Computed values

Crystal, Case, Functional, Remark, EA (adiabatic) [eV]
gaseous Cr(CO)3(PH3), name: tricarbonyl(phosphine)chromium, ωB97M-V//ωB97X-D3(BJ), not checked against measurements, 1.06